formula, symmetry, method, result
orthorhombic ordered CaIn0.25Ga0.75, Pmm2, r2SCAN, interband imaginary permittivity ε″ at 3 eV 8.3; interband imaginary permittivity ε″ at 5 eV 5.4
tetragonal Ta4Nb5W, P4/mmm, r2SCAN, interband imaginary permittivity ε″ at 3 eV 19; interband imaginary permittivity ε″ at 5 eV 23
hexagonal Zr4SnN3, P63/mmc, r2SCAN, interband imaginary permittivity ε″ at 3 eV 9.0; interband imaginary permittivity ε″ at 5 eV 5.6
Ti4ZnC2S, P-6m2, r2SCAN, interband imaginary permittivity ε″ at 3 eV 13; interband imaginary permittivity ε″ at 5 eV 11
cubic Co3SnB, Pm-3m, r2SCAN, interband imaginary permittivity ε″ at 0.5 eV 21; interband imaginary permittivity ε″ at 0.75 eV 19; interband imaginary permittivity ε″ at 1 eV 11; interband imaginary permittivity ε″ at 1.25 eV 15; interband imaginary permittivity ε″ at 1.5 eV 19; interband imaginary permittivity ε″ at 2 eV 17
orthorhombic ZrRhPdAu, Pmmm, r2SCAN, interband imaginary permittivity ε″ at 3 eV 24; interband imaginary permittivity ε″ at 5 eV 8.8
NaTlN, C2/m, r2SCAN, interband imaginary permittivity ε″ at 0.5 eV 57; interband imaginary permittivity ε″ at 0.75 eV 29; interband imaginary permittivity ε″ at 1 eV 26; interband imaginary permittivity ε″ at 1.25 eV 25; interband imaginary permittivity ε″ at 1.5 eV 20; interband imaginary permittivity ε″ at 2 eV 10
Ga8Al, I4/mmm, r2SCAN, interband imaginary permittivity ε″ at 0.5 eV 154; interband imaginary permittivity ε″ at 0.75 eV 47; interband imaginary permittivity ε″ at 1 eV 24; interband imaginary permittivity ε″ at 1.25 eV 16; interband imaginary permittivity ε″ at 1.5 eV 14; interband imaginary permittivity ε″ at 2 eV 17
tetragonal SrAg2Ga2, I4/mmm, r2SCAN, interband imaginary permittivity ε″ at 0.5 eV 40; interband imaginary permittivity ε″ at 0.75 eV 38; interband imaginary permittivity ε″ at 1 eV 33; interband imaginary permittivity ε″ at 1.25 eV 30; interband imaginary permittivity ε″ at 1.5 eV 25; interband imaginary permittivity ε″ at 2 eV 10
LaMgPt4Ga2, R-3m, r2SCAN, interband imaginary permittivity ε″ at 3 eV 8.4; interband imaginary permittivity ε″ at 5 eV 6.6
L21 GdAg2In, -, r2SCAN, interband imaginary permittivity ε″ at 3 eV 13; interband imaginary permittivity ε″ at 5 eV 7.3
tetragonal V2FeCo9, P4/mmm, r2SCAN, interband imaginary permittivity ε″ at 0.5 eV 61; interband imaginary permittivity ε″ at 0.75 eV 57; interband imaginary permittivity ε″ at 1 eV 59; interband imaginary permittivity ε″ at 1.25 eV 55; interband imaginary permittivity ε″ at 1.5 eV 56; interband imaginary permittivity ε″ at 2 eV 33
orthorhombic Sr3In8Sn3, Immm, r2SCAN, interband imaginary permittivity ε″ at 3 eV 12; interband imaginary permittivity ε″ at 5 eV 3.4
La8RuRh2, C2/m, r2SCAN, interband imaginary permittivity ε″ at 0.5 eV 81; interband imaginary permittivity ε″ at 0.75 eV 55; interband imaginary permittivity ε″ at 1 eV 40; interband imaginary permittivity ε″ at 1.25 eV 31; interband imaginary permittivity ε″ at 1.5 eV 27; interband imaginary permittivity ε″ at 2 eV 18
cubic Nb2WMn, Fm-3m, r2SCAN, interband imaginary permittivity ε″ at 0.5 eV 83; interband imaginary permittivity ε″ at 0.75 eV 66; interband imaginary permittivity ε″ at 1 eV 56; interband imaginary permittivity ε″ at 1.25 eV 59; interband imaginary permittivity ε″ at 1.5 eV 47; interband imaginary permittivity ε″ at 2 eV 32
orthorhombic LaAu6In, Pmm2, r2SCAN, interband imaginary permittivity ε″ at 0.5 eV 80; interband imaginary permittivity ε″ at 0.75 eV 63; interband imaginary permittivity ε″ at 1 eV 49; interband imaginary permittivity ε″ at 1.25 eV 33; interband imaginary permittivity ε″ at 1.5 eV 27; interband imaginary permittivity ε″ at 2 eV 13
tetragonal Ag4AuF, P4/mmm, r2SCAN, interband imaginary permittivity ε″ at 3 eV 5.5; interband imaginary permittivity ε″ at 5 eV 3.7
tetragonal ScNb2Ga2, P4/mbm, r2SCAN, interband imaginary permittivity ε″ at 3 eV 15; interband imaginary permittivity ε″ at 5 eV 10
BaMgSn6, P4/mmm, r2SCAN, interband imaginary permittivity ε″ at 3 eV 17; interband imaginary permittivity ε″ at 5 eV 5.6
tetragonal SrPdAl6, P4/mmm, r2SCAN, interband imaginary permittivity ε″ at 3 eV 17; interband imaginary permittivity ε″ at 5 eV 4.5
Y2PtAs2, P63mc, r2SCAN, interband imaginary permittivity ε″ at 0.5 eV 12; interband imaginary permittivity ε″ at 0.75 eV 3.4; interband imaginary permittivity ε″ at 1 eV 8.6; interband imaginary permittivity ε″ at 1.25 eV 16; interband imaginary permittivity ε″ at 1.5 eV 21; interband imaginary permittivity ε″ at 2 eV 14
monoclinic Ta4Nb3Au2, C2/m, r2SCAN, interband imaginary permittivity ε″ at 3 eV 16; interband imaginary permittivity ε″ at 5 eV 12
hexagonal CaZrCu4Al2, P-6m2, r2SCAN, interband imaginary permittivity ε″ at 3 eV 14; interband imaginary permittivity ε″ at 5 eV 6.7
Nb5RuIr4, P4/mmm, r2SCAN, interband imaginary permittivity ε″ at 0.5 eV 75; interband imaginary permittivity ε″ at 0.75 eV 34; interband imaginary permittivity ε″ at 1 eV 17; interband imaginary permittivity ε″ at 1.25 eV 9.9; interband imaginary permittivity ε″ at 1.5 eV 9.8; interband imaginary permittivity ε″ at 2 eV 26